{"compound": "a free-standing (112) film of 6 cation layers cut from tetragonal (P42/nmc) Hf0.5Zr0.5O2", "system": "indexed on a 3.6 × 3.6 × 5.2 Å cell, Hf and Zr in alternate planes, bare", "method": "LDA on r2SCAN+rVV10 geometries", "remark": "not checked against measurements; the film left that phase as it relaxed, and what it became depends on the search", "slab energy in excess of the bulk crystal divided by the total area of both surfaces [J m-2]": 1.657, "total energy relative to the bulk m-phase (P21/c) [meV per cation]": 716.9, "magnitude of the vacuum-level step across the film [eV]": 0.00}
{"compound": "gaseous TiCl2(OtBu)", "system": "name: (tert-butoxo)dichlorotitanium", "method": "ωB97M-V//ωB97X-D3(BJ)", "Ti 3d contribution to the orbital occupied by the extra electron at the optimized anion geometry [%]": 85, "Cl 3p contribution to the orbital occupied by the extra electron at the optimized anion geometry [%]": 9, "residual weight of the relaxed anion's extra-electron orbital after projecting out the occupied free-atom shells [%]": 6, "r.m.s. radius of the attached electron's orbital in the geometry-optimised anion [angstrom]": 1.2}
{"compound": "Ge(110) surface with H termination", "system": "reaction AsH3(g) + H* → AsH2* + H2(g) (exchange with a surface group; the two bonds swap partners) at a surface Ge atom, slab model with a 1.36 nm² lateral cell", "method": "rev-vdW-DF2//r2SCAN+rVV10", "remark": "not checked against measurements", "activation energy from the adsorbed state [eV]": 1.67, "ETS relative to separated reactants [eV]": 1.53, "reverse barrier from the adsorbed products [eV]": 2.09, "overall barrier height, largest energy difference between any state and a later, higher one, counting desorption [eV]": 1.67}
{"compound": "gas-phase reaction Co(SiH3)(CO)4 → Co(SiH3)(CO)3 + CO", "method": "a collision-limit estimate on PBE0-D3(BJ)", "remark": "not checked against measurements", "log10 of the upper limit to the high-pressure-limit rate constant (s⁻¹) at 200 °C": 1.0, "log10 of the upper limit to the high-pressure-limit rate constant (s⁻¹) at 300 °C": 4.0, "log10 of the upper limit to the high-pressure-limit rate constant (s⁻¹) at 400 °C": 6.1}
{"compound": "ruthenium aluminide", "space_group": "Pm-3m", "system": "under (110)[1-11] shear, all other stress components relaxed", "method": "r2SCAN meta-GGA", "remark": "past the first instability in r2SCAN", "lowest Christoffel eigenvalue ρv² over all propagation directions at 21% shear strain [GPa]": 34.1, "lowest Christoffel eigenvalue ρv² over all propagation directions at 24.5% shear strain [GPa]": 10.6}
{"compound": "the gas-phase reaction Sb(NiPr2)3 → Sb(NiPr2)2 + NiPr2", "method": "a collision-limit estimate on PBE0-D3(BJ)", "remark": "not checked against measurements", "log10 of the upper limit to the high-pressure-limit rate constant (s⁻¹) at 200 °C": 1.1, "log10 of the upper limit to the high-pressure-limit rate constant (s⁻¹) at 300 °C": 4.6, "log10 of the upper limit to the high-pressure-limit rate constant (s⁻¹) at 400 °C": 7.1}
{"compound": "vacant O site near the boundary between Al2O3 and GaN(0001)", "system": "4.8 Å inside the a-Al2O3 layer, measured from interface 1 with the Ga-face (0001) of GaN, site bonded to 3 Al atoms", "method": "HSE06 hybrid DFT", "remark": "one site in one model; shallow levels aren't counted; a lower structure may be missing", "energetically favoured charge state with EF at the top of the GaN valence band [e]": 2, "stable charge q at the GaN conduction-band edge Fermi level position [e]": 0.00}
{"compound": "bare Ru(0001)", "system": "tetrakis(dimethylamido)hafnium adsorbed on a full inhibitor layer of aniline (bound by aniline → C6H6N* + ½ H2; 1.9 per nm²), less one molecule per cell,, 1.57 nm² cell", "method": "transition-state theory on rev-vdW-DF2//r2SCAN+rVV10", "remark": "not checked against measurements; with estimated vibrations", "Arrhenius E_des for intact molecular desorption at 250 °C [eV]": 2.40, "log10 of the rate constant for non-dissociative desorption in s⁻¹ at 150 °C": -5.1, "log10 of the rate constant for non-dissociative desorption in s⁻¹ at 250 °C": 0.4, "log10 of the rate constant for non-dissociative desorption in s⁻¹ at 350 °C": 4.1}
{"compound": "clean (100) surface of TiN", "system": "C atom (bonded to 3 H and C) of intact adsorbed SiMe3(OEt), surface concentration Γ = 0.86 nm⁻²", "method": "PBEsol ΔSCF on r2SCAN+rVV10 geometries", "remark": "not checked against measurements; the hole is probably overscreened in this small cell", "core-level C 1s binding-energy shift (relative to C bonded to 3 H and C in gaseous SiMe3(OEt), after adding the adsorbate-free surface's work function) [eV]": -1.37}
{"compound": "organosilicate glass (SiCOH) with 25% of its bridges as Si-CH2-Si (Si32C16O48H32 model)", "system": "one N2 molecule, one cell's bottleneck, 8 Si/2 C/6 O ring, center 1.65 Å from nearest pristine-glass atom, min. contact 2.45 Å (N–H)", "method": "PBE0-D3(BJ) on r2SCAN+rVV10 geometries", "remark": "not checked against measurements; the glass is a bond-switching model", "gas permeation barrier, taken as the maximum insertion energy along the easiest path through the glass with respect to the free gas [eV]": 0.57, "bottleneck energy of the easiest diffusion path through the glass, relative to the most stable site [eV]": 0.85}
{"compound": "monoclinic HfO2", "space_group": "P21/c", "system": "Ni on Hf's site, charge +2, spin 1, about C1 symmetry, nucleus: O with 1 Ni at 1.94 Å and 2 Hf at 2.33 to 2.48 Å, with the most spin", "method": "HSE06 hybrid DFT", "remark": "a lower, rearranged state exists", "p-orbital spin population in the atom's PAW sphere [electrons]": 0.757}
{"compound": "reaction Cu(P(CH3)3)(acac)* → Cu(P(CH3)3)* + acac* on Al-terminated θ-CuAl2(001)", "system": "acac: acetylacetonate", "method": "r2SCAN+rVV10//rev-vdW-DF2", "remark": "the same calculation in rev-vdW-DF2 missed its lab check; a bond is so stretched that an adsorbate may be little more than its pieces; the barrier may be too low, as DFT didn't follow the whole path", "forward barrier Ea,fwd, referenced to the adsorbed reactant [eV]": 0.19}
{"compound": "gas-phase dissociative ionization e⁻ + AlH2(NHtBu) → AlH(NHtBu)⁺ + H + 2 e⁻", "method": "r2SCAN-D4//ωB97X-D3(BJ)", "remark": "not checked against measurements", "minimum energy thermochemically required for the reaction at 0 K [eV]": 9.73}
{"compound": "amorphous InGaZnO4 of low density (5.53 g/cm³)", "system": "Ga atom (neighbours O at 1.84, 1.85, 1.85 and 1.86 Å; nearest metal Zn at 3.11 Å; 4.58 Å from the defect) at an O vacancy (charge +1; the missing O was bonded to 2 In, 1 Ga and 1 Zn; nearest metals Ga at 1.7 Å, Zn at 2.0 Å, In at 2.5 Å, In at 2.9 Å and Ga at 3.2 Å)", "method": "LAK on r2SCAN geometries", "remark": "a learned potential made the glass; this form is never the stable one in HSE06", "s contribution to the local spin moment in the PAW sphere [electrons]": 0.005, "p-orbital spin population in the atom's PAW sphere [electrons]": 0.007, "d component of the site-projected spin magnetisation (PAW sphere) [electrons]": 0.001}
{"compound": "wurtzite-type GaN", "system": "(0001)-oriented film, 0% biaxial strain", "method": "DFT-LDA", "remark": "not checked against measurements", "a-axis length [angstrom]": 3.153, "c-axis lattice constant [angstrom]": 5.141}
{"compound": "titanium(11-24) slab", "space_group": "P63/mmc", "system": "unreconstructed (0001) vicinal", "method": "r2SCAN+rVV10 on rescaled PBEsol geometries", "remark": "not checked against measurements; run without spin, though a magnetic state lies lower", "surface energy σ [J m-2]": 2.46, "measured": "Ti (Im-3m): mean surface energy 1.7 J/m² (high temperature, near melting point)"}